Simulation summary

- Mo adatom on Al(111): r2SCAN+rVV10 (remark: functionals disagree on its spin) minimum adatom–Al distance at the TS of the lowest-barrier hop 2.59 Å, hTS of the easiest hop (zero at the clean surface's outermost atom) 1.95 Å, adatom local spin magnetic moment, magnitude, by Hirshfeld analysis at the saddle of the minimum-barrier hop 3.48 μB